CrK3O4 [Fmm2, orthorhombic] | r2SCAN+U | ΔHf -1.96 eV/atom
MnCrO4 [P2/c] | r2SCAN+U | theoretical density 5.10 g/cm3 | decomposition energy ΔEd (compound minus competing phases) 46 meV atom⁻¹ | electronic density of states at the Fermi level N(EF) 0.10 per eV per atom
Mg2TaWN5 [Cm] | DFT-r2SCAN | calculated electronic band gap 1.19 eV
LiIn2PS2 [I-4m2] | r2SCAN+rVV10 | ΔHf -0.85 eV/atom
CoH5La [Immm, orthorhombic] | DFT-r2SCAN | largest local moment 0.63 μ_B | magnetisation μ0M 0.00 T | energy advantage of parallel spin alignment over the best alternative arrangement -136 meV per magnetic atom
Rb2CuRhBr6 [Fm-3m] | DFT-HSE06 | calculated electronic band gap 1.02 eV
CNNaO [R3m, rhombohedral] | DFT-r2SCAN | theoretical density 1.94 g/cm3 | crystal binding energy relative to isolated atoms 5.12 eV/atom; vs lab value: density = 1.937 g/cm³ (F5_1 type)
Rb2Pb2O3 [I213] | DFT-HSE06 | calculated electronic band gap 2.54 eV
BeLiRh [P4/nmm, tetragonal] | DFT-r2SCAN | magnetic moment 0.00 μB per atom
CaCl2 [Fm-3m, cubic] | vdW-DF-cx | ΔHf -2.56 eV/atom; vs lab value: CaCl2 (Pnnm): formation enthalpy = -796.2 kJ/mol (298 K)
Be3F11Tl5 [P3m1, trigonal] | r2SCAN+rVV10 | calculated electronic band gap 4.22 eV
Ag2BaSe4Sn [I222, orthorhombic] | DFT-HSE06 | calculated direct gap Eg^dir 1.12 eV
B2BiLuO6 [P312, trigonal] | DFT-r2SCAN | V/N 12.2 Å³/atom
delafossite CuFeO2 [R-3m] | r2SCAN+rVV10 | ΔHf -1.24 eV/atom; vs lab value: formation enthalpy = -512.9 kJ/mol (298 K)
Br2GeH2 [C2/c, monoclinic] | r2SCAN+D4 | ΔHf -0.32 eV/atom
B2C4Lu [Pm, monoclinic] | DFT-r2SCAN | V/N 9.7 Å³/atom
CdKP [P63/mmc, hexagonal] | r2SCAN+rVV10 | V/N 27.1 Å³/atom
KMnO2 [P21/m, monoclinic] | DFT-HSE06 | ΔHf -1.80 eV/atom
BF5HNa [Pc, monoclinic] | DFT-r2SCAN | ΔHf -2.78 eV/atom
MnNaO4V [Fdd2, orthorhombic] | r2SCAN+U | magnetic moment 0.00 μB per atom
KPrSe4Si [P21, monoclinic] | DFT-HSE06 (remark: 4f levels left out) | calculated direct gap Eg^dir 3.11 eV
Cs3S3Tb [C2/m, monoclinic] | DFT-HSE06 (remark: 4f levels left out) | calculated electronic band gap 3.39 eV
AlP [Aem2, orthorhombic] | r2SCANh | V/N 21.7 Å³/atom
Mn3PdRh2Te3 [Imm2, orthorhombic] | DFT-r2SCAN | largest local moment 4.19 μ_B | magnetisation μ0M 0.86 T | absolute value of the spin polarization at EF 66 % | energy advantage of parallel spin alignment over the best alternative arrangement 63 meV per magnetic atom